Simulation summary

a single Rh adatom at a B step (with a triangular microfacet) of Ir(111); RPBE (remark: the same calculation in r2SCAN+rVV10 missed its lab check on barriers); terrace hopping barrier, upper terrace 0.231 eV; diffusion barrier for hopping along the lower step edge 0.624 eV; E_hop for descent over the step (from the upper edge) 0.410 eV; Ehrlich-Schwoebel (ES) barrier, hopping mechanism, as descent saddle minus terrace saddle 0.015 eV; downhill exchange barrier at the step, from the upper edge 0.869 eV; Ehrlich-Schwoebel (ES) barrier, exchange mechanism, as descent saddle minus terrace saddle 0.473 eV
a Ga vacancy near the interface of pseudomorphic Al0.5Ga0.5N on GaN(0001), 3.5 Å into the Al0.5Ga0.5N from interface 2, the N face, (000-1), of GaN against Al0.5Ga0.5N, at a site bonded to 4 N; HISS (remark: one site in one model; the defect moves or rebonds away from this site; the same calculation in HSE06 missed its lab check); Hubbard U of the defect level, U_eff, with q = +3 as the middle charge state 0.88 eV
AgCl(100) surface, reaction Ag(PMe3)* + Cl* → Ag vacancy + AgCl(PMe3)(g) at a top Ag atom (originally bonded to 4 Cl), 1.81 nm² cell; r2SCAN+rVV10 (remark: not checked against measurements; the whole slab distorted, so it may not be the real surface); E_des of the etch product 2.40 eV
amorphous Ga-Zn oxide (Ga:Zn = 5:1), O atom (neighbours Ga at 1.75 Å (which has 4 O), Ga at 1.78 Å (4 O)), defect-free, quenched sample 5, 1 eV broadening, energy scale calibrated to ZnO's measured peak; r2SCAN with half a core hole (remark: such values missed their lab check; a learned potential made the glass); E_peak (O K-edge XAS, peak 5 of 5) 547.0 eV
w-ZnO:Cd with Cd at 8.33% of cation sites, (0001) film at +3% biaxial strain, one quasi-random Zn44Cd4O48 cell, single domain; r2SCAN (remark: not checked against measurements); piezoelectric tensor element e33 1.82 C/m²; piezoelectric tensor element e31 -0.39 C/m²; piezoelectric tensor element e15 -0.38 C/m²; e31,f -1.63 C/m²
regular Si-Si bond plus O near the SiO2-on-Si(001) interface, 0.2 Å into the amorphous SiO2 from interface 2; TASK (remark: one site in one model; one charge is only metastable; the same calculation in HSE06 missed its lab check); thermodynamic transition level ε(0/-2) relative to the Si valence band maximum 2.73 eV
amorphous In-Ga-Zn oxide (In:Ga:Zn = 1:1:4), In atom (bonded to 6 O; 3.59 Å from the defect) at an O vacancy with one H 3.4 Å away (charge -1; as H on metal; the missing O was bonded to 1 Ga and 2 Zn; the metals nearest to the vacant site are Zn at 1.6 Å, Zn at 1.7 Å, Zn at 2.1 Å, Zn at 2.2 Å and Zn at 3.3 Å); r2SCAN (remark: such values missed their lab check, which had only other elements; a learned potential made the glass; it may ionize in a larger cell; metals trap two of the electrons, and in HSE06 such forms are almost never as stable as charge +1; includes a lasting rearrangement of the glass); ¹¹⁵In C_Q 209 MHz; quadrupolar asymmetry 0.56
Ti-site Nb in amorphous TiSi, mean over sites; r2SCAN (remark: not checked against measurements; a learned potential made the glass; sites were chosen for an easy hop of the host's atom); Eb(solute–V_Ti), neighbouring pair, positive for attraction 0.05 eV; Em into a neighbouring V_Ti 1.17 eV; activation energy of the vacancy hop relative to that of Ti itself (difference in barriers minus vacancy binding) 0.21 eV
surface step Al(CH3)3(ads) → Al(CH3)2(ads) + CH3(ads) on Al/Rh-terminated RhAl(110) with a preadsorbed CH2CHCH2 coverage of 3.0 nm⁻², 1.01 nm² cell; RPBE//rev-vdW-DF2 (remark: this method puts whole depositions too far uphill); reaction energy E_rxn, non-interacting separate adsorbates -0.72 eV
tetragonal silicon(IV) oxide (SiO2) in P41212, No. 92, α-cristobalite structure, in shear on (001) along [010], other stresses relaxed; HSE06 on r2SCAN geometries (remark: the same calculation in r2SCAN missed its lab check; the functionals may not fail in the same way); τ_ideal (est. at r2SCAN γ_peak) 3.40 GPa
tetragonal GaAlSb2 in P-4m2, No. 115, Na at the Al position (Na_Al), an ordered alloy; DD-RSH-CAM (remark: spin-orbit coupling matters here, and is left out; may be too deep); charge-state transition level (0/-) referenced to the VBM 0.23 eV; charge-state transition level (0/-) under the CBM 0.93 eV; charge-state transition level (-/2-) referenced to the VBM 0.57 eV; charge-state transition level (-/2-) under the CBM 0.60 eV
solid Mo(C11H19N2)2(NtBu)Cl2 (C11H19N2 has SMILES CC(C)(C)c1cc(C(C)(C)C)[n-]n1), molecular crystal, space group P21/c, 4 formula units per primitive cell, an ordered model of a disordered crystal; PBE0-D4//rev-vdW-DF2 (remark: the same calculation in rev-vdW-DF2 missed its lab check on differences between like compounds); static sublimation energy without vibrational contributions 144.2 kJ/mol; subl. enthalpy (298 K, ΔE_static − 2RT approximation) 139.2 kJ/mol; ΔE_disp (D4 part of the static sublimation energy) 156.5 kJ/mol
the reaction SiCl4* → SiCl3* + Cl* on Si-terminated Mo3Si(110) precovered with 3.7 PF3 per nm², 1.35 nm² cell; optB88-vdW//rev-vdW-DF2 (remark: the same calculation in rev-vdW-DF2 missed its lab check on clean surfaces' barriers; a lower path may have been missed; DFT didn't follow the whole path); activation energy (Ea) relative to the adsorbed reactant state 0.87 eV; transition-state energy referenced to the vapour-phase reactant 0.16 eV
C on O's site with added H near the interface of amorphous HfO2 on amorphous InGaZnO4, 0.9 Å into the amorphous InGaZnO4 from interface 1; HISS (remark: one site in one model; one charge is only metastable; the glass itself may hold the carrier; includes a wider rearrangement of the stack; an unsure charge correction; the same calculation in HSE06 missed its lab check); Fermi level above the amorphous InGaZnO4 VBM at which charge states +5 and +4 have equal formation energy 4.05 eV; Fermi level above the amorphous InGaZnO4 VBM at which charge states +3 and -1 have equal formation energy 4.19 eV
hydroxylated (111) surface of bixbyite-type In2O3 with a bridging OH coverage of 3.4 nm⁻², Si atom (in C3H9Si; bonded to 3 C, and to O of the surface) of reacted SiMe3Cl (split into C3H9Si (on O) and Cl (on In)), coverage 0.56 per nm²; HSE06 ΔSCF on r2SCAN+rVV10 geometries (remark: its lab check passed, but had no case like this; other products may be lower); Si 2p3/2 BE (vs. E_vac of the adsorbate-free surface, one-point calibration to experiment) 104.26 eV
gaseous BHEt, name: ethylhydridoboron; G0W0@ωB97X-D3(BJ)//ωB97X-D3(BJ) (remark: not checked against measurements); electron binding energy of occupied level 7, numbered downward from the highest with degenerate levels taken together 15.6 eV; electron binding energy of occupied level 8, numbered downward from the highest with degenerate levels taken together 15.9 eV; electron binding energy of occupied level 9, numbered downward from the highest with degenerate levels taken together 16.5 eV; electron binding energy of occupied level 10, numbered downward from the highest with degenerate levels taken together 21.0 eV; electron binding energy of occupied level 11, numbered downward from the highest with degenerate levels taken together 24.5 eV
thermal ALD of Co on Co(0001) from Co(EtCp)2 and H2O2, doses: 10 Pa for 2 s then 100 Pa for 10 s, with 5 s purges; a mean-field microkinetic model on r2SCAN+rVV10//rev-vdW-DF2 (worse than guessing on published processes) (remark: this model missed its lab check; the model has no sink for the precursor's carbon, so any that stays limits growth; no sign that the precursor is stable; saturation is unsure, as dense layers rebuild the surface); upper temperature limit of the ALD window (scanned from 50 to 400 °C) 400 °C
bare, unpassivated (110) InAs, surface In atom (bonded to 3 As, and to S of the adsorbate; 0.2 Å below the adsorbate-free surface's top heavy atom) beside the adsorbed product of the step H2S → SH* + H* (H2S dissociates at a bond to H), coverage 0.64 per nm²; r2SCAN on r2SCAN+rVV10 geometries (remark: the product may have lower forms); ground-state Bader charge of In 0.93 e; Bader charge of In with the core hole (hole charge included) 1.05 e
gaseous SiCl3(dmae), name: trichloro(2-dimethylaminoethoxy)silane; G0W0@ωB97X-D3(BJ)//ωB97X-D3(BJ); electron binding energy of occupied level 7, numbered downward from the highest with degenerate levels taken together 12.5 eV; electron binding energy of occupied level 8, numbered downward from the highest with degenerate levels taken together 12.7 eV; electron binding energy of occupied level 9, numbered downward from the highest with degenerate levels taken together 13.1 eV; electron binding energy of occupied level 10, numbered downward from the highest with degenerate levels taken together 13.4 eV; electron binding energy of occupied level 11, numbered downward from the highest with degenerate levels taken together 13.5 eV; electron binding energy of occupied level 12, numbered downward from the highest with degenerate levels taken together 14.3 eV
wurtzite CdS in P63mc, interstitial Au; DD-RSH-CAM + a hydrogenic model with r2SCAN's band mass (remark: a lower state may be missing; spin-orbit coupling matters here, and is left out; less sure for a partly filled d or f shell; this method missed its lab check); charge-state transition level (+/0) referenced to the VBM 2.78 eV; charge-state transition level (+/0) under the CBM 0.03 eV
NH4⁺-assisted cleavage by F⁻ of the Si–Ge bond in a SiH2(GeH3)-GeH3 cluster representing SiGe in water, 3 further explicit waters, etchant at 1 mol/L, its parts already together, associative path; ωB97M-V/C-PCM//B3LYP-D4 (remark: this method missed its lab check; the change with temperature is unreliable; ωB97M-V's barriers for Ge and SiGe are far above those from measured etch rates); log10(k_Eyring/s⁻¹) per bond at 80 °C with 1 mol/L pre-associated etchant -0.4
amorphous mixed oxide of indium, gallium and zinc in the atomic proportions 1:4:1, Ga atom (bonded to 4 O and 1 H; to 4 O without the defect; 2.12 Å from the defect) at interstitial H (charge -1; as H on metal; nearest metals Ga at 1.6 Å, Ga at 2.1 Å, In at 3.1 Å, Ga at 3.3 Å and Ga at 3.4 Å); LAK on r2SCAN geometries (remark: such values missed their lab check; a learned potential made the glass; usually not the lowest form at this charge; includes a lasting rearrangement of the glass); ⁷¹Ga C_Q 24.4 MHz
O diffusion along the Σ7 (21-30)[0001] symmetric tilt grain boundary in hcp Ru; r2SCAN (remark: this method missed its lab check); energy penalty for substitutional occupancy by O relative to its most stable state there 0.40 eV; energy of interstitial O above the most favourable O configuration there 0.00 eV
Ni2Al3 in P-3m1, N trapped at a vacancy of Ni, N next to 4 Al; r2SCAN; lowest of the three local vibrational mode energies of N (host atoms fixed) 51 meV; N vibrational energy ħω (middle of three modes, frozen host lattice) 51 meV; energy of the highest of the three local vibrational modes of N in a frozen host lattice 79 meV